{"compound": "B in Si(001) at +3% strain under Sb at Δμ = −0.12 eV", "method": "r2SCAN", "surface energy (E_surf) [J m-2]": 0.397, "distance from a phase boundary [eV]": 0.97, "segregation energy E_seg [eV]": 0.221}